* GaP (F-43m), recoiling P atom, bonded to 4 Ga, 144-atom cell at 0 K, kicked along [-0.2 -1 -0.57], 29° from pointing at a bonded neighbour, on a line that passes 1.1 Å from the Ga atom 2.1 Å ahead, one trajectory after a recoil of 20.6 eV: RPBE on r²SCAN geometries (remark: not checked against measurements; may be off, as a trajectory didn't conserve energy well) trajectory's peak potential energy above that of the defect-free crystal 15.61 eV